DFT results

crystal & symmetry & system & method & remark & result \\
\hline
trigonal B₈MoW₃ & P3m1, trigonal & +2.25% [11-20]/[1-100] shear strain & PBE & - & electronic DOS in a window of about ±0.4 eV centered on the Fermi energy 0.284 states/eV per atom; E_strain 3.295 meV atom⁻¹; stress in shear 5.109 GPa \\
Rb4Au7Sn2 & R-3m & +2.25% biaxial strain in the (11-20) plane & WC & - & electronic DOS in a window of about ±0.4 eV centered on the Fermi energy 0.228 states/eV per atom; E_strain 3.562 meV atom⁻¹; average in-plane stress (tensile positive) 0.908 GPa \\
hexagonal BrCu₂P & P-6m2, hexagonal & - & rev-vdW-DF2 & - & electronic DOS in a window of about ±0.4 eV centered on the Fermi energy 0.367 states/eV per atom \\
monoclinic I₃P₃Sc₈ & C2/m, monoclinic & uniaxial strain ∥ [001]: -0.5% & PBE & - & electronic DOS in a window of about ±0.4 eV centered on the Fermi energy 0.811 states/eV per atom; E_strain 0.101 meV atom⁻¹; uniaxial normal stress (compression negative) -0.326 GPa \\
monoclinic HfSi₈Ti₇ & Pm, monoclinic & -1.5% biaxial strain parallel to (001) & rev-vdW-DF2 & - & electronic DOS in a window of about ±0.4 eV centered on the Fermi energy 0.397 states/eV per atom \\
rhombohedral GeSi₄Sn₂ & R3m, rhombohedral & (0001) biaxial strain, ε_∥ = +1%, ε_⊥ = 0 & PBE & - & electronic DOS in a window of about ±0.4 eV centered on the Fermi energy 0.134 states/eV per atom; E_strain 2.117 meV atom⁻¹; average in-plane stress (tensile positive) 1.431 GPa \\
orthorhombic CdFeO₂ & Pmmm, orthorhombic & - & PBE & - & electronic DOS in a window of about ±0.4 eV centered on the Fermi energy 0.681 states/eV per atom; maximum site-projected spin moment 3.443 μ_B \\
tetragonal Al₈Fe₄Y & I4/mmm, tetragonal & - & r2SCAN & - & electronic DOS in a window of about ±0.4 eV centered on the Fermi energy 0.473 states/eV per atom; degree of spin polarisation around E_F -38.66 %; maximum site-projected spin moment 1.905 μ_B \\
orthorhombic Fe₃Ge₈Mn & C222, orthorhombic & - & optB88-vdW & - & electronic DOS in a window of about ±0.4 eV centered on the Fermi energy 0.519 states/eV per atom; degree of spin polarisation around E_F -20.56 %; maximum site-projected spin moment 1.255 μ_B \\
Ti2Pd3 & Cmcm & - & TPSS & doubtful: the average over energy may be far from the value at the Fermi level itself, and can even change the other way & electronic DOS in a window of about ±0.4 eV centered on the Fermi energy 0.881 states/eV per atom \\
Pb3Si4C5Ge2 & Cm & on the lattice of Sn3Si4C5Ge2 & PBEsol & - & electronic DOS in a window of about ±0.4 eV centered on the Fermi energy 0.237 states/eV per atom \\
Zr3VS8 & P2/m & - & PBE+D3(BJ) & - & electronic DOS in a window of about ±0.4 eV centered on the Fermi energy 0.308 states/eV per atom; degree of spin polarisation around E_F 74.55 %; maximum site-projected spin moment 1.038 μ_B \\